Simulation summary

According to DFT (r2SCAN), TaNi4Ir [F-43m] has a permittivity at 633 nm (ε1) of -2.4 and a permittivity at 633 nm (ε2) of 31.
At the DFT (r2SCAN) level, GdUIr2 [P2_1/m] shows a sizes of spin moments (with spin-orbit coupling, Gd) of 7.06 μB, a sizes of spin moments (with spin-orbit coupling, U) of 1.40 μB, a sizes of spin moments (with spin-orbit coupling, Ir) of 0.14 μB and a net spin moment (with spin-orbit coupling) of 8.75 μB per formula unit.
According to DFT (r2SCAN), BaPtGe2 [Cmcm] has an interband ε2 (0.5 eV) of 41, an interband ε2 (0.75 eV) of 29, an interband ε2 (1 eV) of 21, an interband ε2 (1.25 eV) of 17, an interband ε2 (1.5 eV) of 16 and an interband ε2 (2 eV) of 12.
According to DFT (r2SCAN), Ba4Cu3Au [Pmm2] has a unscreened plasma energy of free electrons of 3.13 eV, a least unscreened plasma energy over polarisations of 2.51 eV, a lowest plasmon of 6.81 eV, a plasmonic quality −ε1/ε2 at 633 nm of 0.54, a sunlight absorbed by an opaque piece of 43 % and a daylight through a 10 nm film of 45 %.
According to DFT (r2SCAN), NbMnNi6 [P4/mmm] has a formation energy of -0.23 eV per atom.
At the r²SCAN+U level, CaVF6 [C2/m] shows a magnetisation of 0.091 T.
At the DFT (r2SCAN) level, NaGaMo2O8 [C2/c] shows a field gradient Vzz (Na) of 0.57 ×10²¹ V/m², a field gradient's asymmetry (Na) of 0.67, a quadrupole coupling size (Na) of 1.42 MHz, a highest NQR line (Na) of 0.762 MHz, a field gradient Vzz (Ga) of 2.75 ×10²¹ V/m² and a field gradient's asymmetry (Ga) of 0.23.
According to DFT (r2SCAN), cobaltous iodate [P2_1] has an elastic constant (C46) of 0.3 GPa.